Calculated properties

At the PBEsol on rescaled r2SCAN geometries level, a free-standing 2.35 nm diameter [100] nanowire of Al [Fm-3m] (109 atoms per repeat, 300 K, current along the wire) (remark: not checked against measurements; the k-mesh may miscount a channel) shows a ballistic conductance (Fermi level shifted by -0.2 eV) of 64.7 G₀, a ballistic conductance (Fermi level shifted by -0.1 eV) of 64.7 G₀, a ballistic conductance (Fermi level shifted by +0.1 eV) of 62.7 G₀ and a ballistic conductance (Fermi level shifted by +0.2 eV) of 59.3 G₀.